r2SCAN run on PdAl2 in Pnma finished: avg. Bader vol. (Pd) = 27.6 Å³, avg. Bader vol. (Al) = 8.6 Å³
r2SCAN+rVV10 run on C15H13N3O5 in P-1 finished: avg. Bader vol. (C) = 10.2 Å³, avg. Bader vol. (H) = 4.9 Å³, avg. Bader vol. (O) = 15.4 Å³, avg. Bader vol. (N) = 10.6 Å³
r2SCAN run on LiSrScS3 in P21/m finished: avg. Bader vol. (Li) = 3.1 Å³, avg. Bader vol. (Sr) = 19.0 Å³, avg. Bader vol. (Sc) = 10.3 Å³, avg. Bader vol. (S) = 31.6 Å³
r2SCAN run on CoPdP in P4/nmm finished: avg. Bader vol. (Co) = 9.6 Å³, avg. Bader vol. (Pd) = 14.9 Å³, avg. Bader vol. (P) = 12.7 Å³
r2SCAN run on YAuP2 in P4/nmm finished: avg. Bader vol. (Y) = 14.4 Å³, avg. Bader vol. (Au) = 18.3 Å³, avg. Bader vol. (P) = 21.4 Å³
r2SCAN run on NbNi3Zn2 in P4/mmm finished: avg. Bader vol. (Nb) = 13.9 Å³, avg. Bader vol. (Ni) = 12.7 Å³, avg. Bader vol. (Zn) = 11.2 Å³
r2SCAN run on Er2Ni2Sn in P4/mbm finished: avg. Bader vol. (Er) = 15.6 Å³, avg. Bader vol. (Ni) = 18.2 Å³, avg. Bader vol. (Sn) = 27.2 Å³
r2SCAN run on Pr2Re3Si5 in P4/mnc finished: avg. Bader vol. (Pr) = 19.1 Å³, avg. Bader vol. (Re) = 19.8 Å³, avg. Bader vol. (Si) = 15.4 Å³
r2SCAN run on Y2In2Ga in C2/m finished: avg. Bader vol. (Y) = 18.4 Å³, avg. Bader vol. (In) = 31.4 Å³, avg. Bader vol. (Ga) = 25.1 Å³
r2SCAN run on Mg2AgAu in P4/mmm finished: avg. Bader vol. (Mg) = 6.0 Å³, avg. Bader vol. (Ag) = 28.5 Å³, avg. Bader vol. (Au) = 30.6 Å³
r2SCAN run on ErCo2Si2 in I4/mmm finished: avg. Bader vol. (Er) = 14.4 Å³, avg. Bader vol. (Co) = 13.6 Å³, avg. Bader vol. (Si) = 14.6 Å³
r2SCAN run on K2CaCeO4 in P2/m finished: avg. Bader vol. (K) = 19.0 Å³, avg. Bader vol. (Ca) = 12.1 Å³, avg. Bader vol. (Ce) = 16.2 Å³, avg. Bader vol. (O) = 16.5 Å³
r2SCAN+rVV10 run on Y5SbSe5 in C2/m finished: avg. Bader vol. (Y) = 15.8 Å³, avg. Bader vol. (Sb) = 38.6 Å³, avg. Bader vol. (Se) = 35.3 Å³
r2SCAN+rVV10 run on PtHI in Ama2 finished: avg. Bader vol. (Pt) = 22.5 Å³, avg. Bader vol. (H) = 4.6 Å³, avg. Bader vol. (I) = 36.9 Å³
r2SCAN+rVV10 run on CsAgCl2 in P4/nmm finished: avg. Bader vol. (Cs) = 37.8 Å³, avg. Bader vol. (Ag) = 20.1 Å³, avg. Bader vol. (Cl) = 31.1 Å³
r2SCAN+rVV10 run on brannerite-type MgV2O6 in C2/m finished: avg. Bader vol. (Mg) = 4.7 Å³, avg. Bader vol. (V) = 7.4 Å³, avg. Bader vol. (O) = 15.2 Å³